Calculated properties

formula  symmetry  case  method  remark  result
LiBSe2  I-42d  at 1.5 GPa  r2SCAN+D3(BJ)  -  min. optical phonon freq. at Γ (imag. as negative) 95.16 cm⁻¹; average ε_∞ 5.856; polarization-averaged long-wavelength refractive index 2.420; optical birefringence (extraordinary minus ordinary) 0.006
ST12 germanium  -  -1.5% isotropic strain within the (001) plane  GFN1-xTB (tight binding)  -  energy difference ΔE with respect to the unstrained lattice 4.659 meV/atom; average of the two in-plane principal stresses (tension taken as positive) -2.267 GPa
HfZrSnS6  R3  at the lattice parameters of HfTiSnS6  r2SCAN+D3(BJ)  without LO-TO splitting  ω_max(Γ) 347 cm⁻¹
WTiSi2  P21/m  -  r2SCAN+SOC  -  volume per atom 14.4 Å³/atom
InGa5Sb4As2  P1  -  DFT-PBEsol  -  min. optical phonon freq. at Γ (imag. as negative) 42.24 cm⁻¹
TiMoCu  P4/nmm  -1.5% biaxial strain in the (100) plane  AM05  -  electronic density of states near the Fermi level (within about 0.2 eV) 0.533 states/eV per atom
NiAl4  R-3m  -  DFT (LDA)  -  electronic density of states near the Fermi level (within about 0.2 eV) 0.370 states/eV per atom
Si3Ge  Fm-3m  -  DFT (r2SCAN)  -  formation energy per atom 0.76 eV per atom